DFT results

* InGaZnO4 in the amorphous state, Ga atom (bonded to 5 O; 2.99 Å from the defect) at an O vacancy (charge 0; the missing O was bonded to 2 Ga and 1 Zn; nearest metals Ga at 1.1 Å, Zn at 2.1 Å, Ga at 2.8 Å, Ga at 3.0 Å and Ga at 3.2 Å): DFT-r2SCAN (remark: such values missed their lab check; a learned potential made the glass) quadrupole coupling C_Q of ⁷¹Ga -15.6 MHz, field-gradient asymmetry η 0.70